Simulation summary

Task: estimate the r2SCAN with hybrid band edges result for a-Be0.9Y0.1O1.05 on top of 4H-SiC (remark: a learned potential made the glass; this method failed a lab check: barrier for electrons).
Answer: barrier height for electrons going from 4H-SiC to Be0.9Y0.1O1.05 1.67 eV

Task: estimate the a dielectric-dependent hybrid + SOC result for the β-AlInxGa1−xO3 (x = 0.25)/β-(AlxGa1−x)2O3 (x = 0.625) interface, (010) orientation, at the in-plane lattice constant of β-Al0.75In0.25GaO3 (remark: this method failed a lab check: barrier for holes).
Answer: barrier height for holes going from β-AlIn0.25Ga0.75O3 to β-Al1.25Ga0.75O3 -0.0130 eV